{"formula": "tetragonal Ge₂HfTa₂(101) slab", "sg": "P4/mbm", "case": "slab thickness = 12.5 Å", "xc": "optB88-vdW", "E_vac − EF [eV]": 4.2}
{"formula": "trigonal Au₃In₅Sn", "sg": "P3m1", "case": "neutral In monovacancy (site 4 of 5), 36-atom simulation cell, with respect to the elemental phases", "xc": "MACE-MPA-0 (machine-learned potential)", "formation energy E_f [eV]": 0.7}
{"formula": "antifluorite Li₂O", "case": "Ir substitutional on Li, substituted fraction x = 1/32", "xc": "r2SCAN", "unit-cell parameter a [Å]": 4.632, "average nearest-neighbor distance at the 4-coordinate dopant site [Å]": 2.225, "volume change per atom [%]": 3.931}
{"formula": "beta-HgS", "sg": "F-43m", "case": "Pd substituting for Hg, 1 in 16", "xc": "r²SCAN+rVV10", "substitution energy E_sub [eV]": 1.1}